Calculated properties

## cyclo[CH₂CH₂CH₂CH₂CHCH] on Ru/Si-terminated RuSi(110) in the CsCl structure type
rev-vdW-DF2 results
remark: this method missed its lab check
adsorption energy (negative if bound): -0.93 eV
formation energy (against CH4(g) and H2(g)): 4.30 eV

## bare Cu(111), ordered monolayer of the thiol C8H18S (R-SH → RS* + ½ H2, R = octyl), 5.21 molecules per nm², 2 per cell
r²SCAN+rVV10 on rev-vdW-DF2 geometries results
remark: not checked against measurements
work function of the uncoated surface: 4.95 eV

## amorphous phase of In-Ga-Zn-O with 5:1:6 cation stoichiometry, O atom (bonded to 2 In and 2 Zn; 3.05 Å from the defect) at an O vacancy (charge 0; the missing O was bonded to 2 In and 1 Ga; nearest metals Ga at 1.5 Å, In at 1.8 Å, Zn at 3.2 Å, In at 3.3 Å and Zn at 3.4 Å)
r2SCAN results
remark: such values missed their lab check; a learned potential made the glass; includes a lasting rearrangement of the glass
quadrupole coupling C_Q of ¹⁷O: 2.00 MHz
field-gradient asymmetry η: 0.24

## Cl on O's site in amorphous InGaZnO4 (cooled at 270 K/ps), at an O site originally bonded to Zn at 1.87 Å, Zn at 1.98 Å, In at 2.08 Å, In at 2.22 Å
HSE06 results
remark: a learned potential made the glass; not checked against measurements; one site in one model; includes a lasting rearrangement of the glass
transition level below conduction band (+1/-1): -0.29 eV

## otherwise bare Si(001)-(2×1) strained −1.5% in plane, reaction SiH2* → SiH* + H* (decomposition of an adsorbed fragment; the group's H moves to a surface Si atom that is bonded to its site) bridging neighbouring atoms of two dimers in one row (Si and Si), 2.29 nm² cell
RPBE//r²SCAN+rVV10 results
remark: not checked against measurements
reaction energy (to the product, at the best site found): -0.44 eV

## bixbyite In2O3 (Ia-3), P on O's site, charge +5, P relaxed off the site, like an interstitial beside a vacancy, no free-carrier scattering
HSE06 (partly with r²SCAN force constants) + T-matrix and Boltzmann transport results
remark: the same calculation in r2SCAN missed its lab check on dopants that give free carriers; the defect's scattering is probably a little low; may not be converged in the phonon mesh; rough, as an atom is too loosely held to be harmonic
lattice thermal conductivity at 300 K (1e17 defects/cm³): 12.7 W/(m K)
lattice thermal conductivity at 300 K (1e18 defects/cm³): 12.3 W/(m K)
lattice thermal conductivity at 300 K (1e19 defects/cm³): 10.1 W/(m K)
lattice thermal conductivity at 300 K (1e20 defects/cm³): 5.70 W/(m K)

## loss of one O atom from adsorbed HCOOH to the W(110) surface, leaving CHOH* and O*
r²SCAN+rVV10//rev-vdW-DF2 results
remark: not checked against measurements
reaction energy (each species adsorbed separately): -1.36 eV

## amorphous SiO₂ surface with an OH density of 4.1 nm⁻², trimethylaluminium adsorbed on a full inhibitor layer of (dimethylamino)trimethylsilane (bound by SiMe3(NMe2) + H* → SiC3H9* + C2H7N; 2.8 per nm²), less one molecule per cell,, 1.45 nm² cell
HSE06-D3(BJ)//r²SCAN+rVV10 results
remark: not checked against measurements; one patch of a glass that a learned potential made; the slab has a lower form
molecular adsorption energy (negative if bound): -0.95 eV

## the reaction Ni(dmap)* → Ni(CH3N(CH3)CHCH(CH3)O)* + H* on Ni/Si-terminated NiSi(111), dmap: 1-dimethylamino-2-propoxide
harmonic transition-state theory on optB88-vdW//rev-vdW-DF2 results
remark: the same calculation in rev-vdW-DF2 missed its lab check on barriers
log10 of the forward rate constant in s⁻¹ (200 °C): -3.3
log10 of the forward rate constant in s⁻¹ (300 °C): -0.4
log10 of the forward rate constant in s⁻¹ (400 °C): 1.6
log10 of the backward rate constant in s⁻¹ (300 °C, per site at unit coverages): 0.3

## hydroxylated monoclinic HfO2(-111), with 2.3 terminal OH and 2.3 bridging OH per nm², surface Hf atom (bonded to 6 O, and to N of the adsorbate; 1.8 Å below the adsorbate-free surface's top heavy atom; one of 2 alike) beside the adsorbed product of the step O-Hf(NEtMe)3* + O3 → O-Hf(NEtMe)2(NMeCHMe-OOOH)* (earlier: Hf(NEtMe)4 binds at O-H and loses NEtMe as HNEtMe), coverage 0.76 per nm²
HSE06 ΔSCF on r²SCAN+rVV10 geometries results
remark: its lab check passed, but had no case like this; the product may have lower forms; less sure for a transition metal in a compound
core-level Hf 4f7/2 binding-energy shift (relative to the substrate's own line): 0.05 eV

## Ru(0001) (clean), band of the antisymmetric B-Cl stretch of Cl bonded to B and Ru (mixed with the Ru-B stretch of B bonded to two Cl and three Ru; one mode per cell) at the reacting site after the step BCl3 → BCl2* + Cl*, 1.0 nm² cell
r²SCAN+rVV10 results
remark: such values missed their lab check in r2SCAN+rVV10; the product may have lower forms
harmonic wavenumber: 591 cm-1

## amorphous Al2O3 on amorphous InGa3Zn2O8, O vacancy with added 2 H (charge +4; 1.1 Å into the amorphous Al2O3 from the interface; nearest its centre are O at 1.2 Å, Al at 1.5 Å and H at 1.8 Å) in a stack
PBEsol on HSE06 geometries results
remark: atoms' shifts narrowly missed their lab check; one small model of the interface; includes a wider rearrangement of the stack; atoms move off their sites; the passivant doesn't stay bonded at the defect
initial-state Zn 2p binding-energy shift caused by the defect (one atom 2.8 Å from the defect's centre): 1.24 eV
initial-state O 1s binding-energy shift caused by the defect (one atom 3.4 Å from the defect's centre, the lower in value of 2 sorts there): 0.79 eV
initial-state O 1s binding-energy shift caused by the defect (one atom 3.4 Å from the defect's centre, the higher in value of 2 sorts there): 2.63 eV
initial-state Al 2p binding-energy shift caused by the defect (one atom 3.4 Å from the defect's centre): 0.59 eV
initial-state O 1s binding-energy shift caused by the defect (one atom 3.5 Å from the defect's centre): 0.75 eV
initial-state Al 2p binding-energy shift caused by the defect (one atom 3.5 Å from the defect's centre): 0.29 eV

## Si2H6 adsorbed on Ir(111) precovered with 7.8 F per nm², 1.03 nm² cell
r²SCAN+rVV10//rev-vdW-DF2 results
remark: the same calculation in rev-vdW-DF2 missed its lab check on clean surfaces; an adsorbed state may be short-lived; only a state on top of the layer, and a chemisorbed one may have been missed; it may split as it lands
adsorption energy (negative if bound): -0.29 eV

## amorphous phase of In-Ga-Zn-O with 3:1:1 cation stoichiometry, O atom (bonded to 3 In and 1 Zn; 3.06 Å from the defect) at an O vacancy holding one H (charge -1; as H on metal; the missing O was bonded to 3 In and 1 Ga; nearest metals Ga at 1.7 Å, In at 2.4 Å, In at 2.6 Å, In at 2.9 Å and In at 3.4 Å)
LAK on r²SCAN geometries results
remark: such values missed their lab check; a learned potential made the glass; it may ionize in a larger cell; metals trap two of the electrons, and in HSE06 such forms are almost never as stable as charge +1; includes a lasting rearrangement of the glass
quadrupole coupling C_Q of ¹⁷O: -2.20 MHz

## Si-terminated C54 TiSi2(010) roughened by 0.5 monolayer of its own atoms on random lattice sites, mean of 2 samples, cut with its top layer 0.72 Å above the next (Ti) layer, 163 Å² surface cell, with a the shortest axis and c the longest
r2SCAN results
remark: not checked against measurements; the bare face reconstructs in this cell
fraction of reflected electrons that keep their in-plane wavevector: 0.35
fraction of electrons reflected into another band: 0.54

## GaAl₇N₈ (Cm), point defect Feᵢ, an ordered alloy, with the pure elements as reservoirs
HSE06 results
remark: a lower state may be missing; a hybrid suits this metal reservoir poorly; not checked against measurements
formation energy with Fermi level at valence band top (charge -2): 16.88 eV